First-principles data

crystal & system & functional & remark & free-surface segregation energy from a substitutional site in bulk MoSi2 (negative if bound), solute on the MoSi2 fracture surface [eV] \\
\hline
Si-site Mn at the commensurate tetragonal MoSi2(110)/TiN(111) heterointerface, N-terminated on the TiN side & A = 0.71 nm² per solute, coincidence lattice of 4:9 surface meshes, azimuthal rotation 0.1°, TiN strained by 0.9% and 0.6% & r2SCAN & not checked against measurements; an idealized interface, with no sites tried inside the TiN; the host has moments that may be an artifact; the fracture surfaces are metastable & -1.30 \\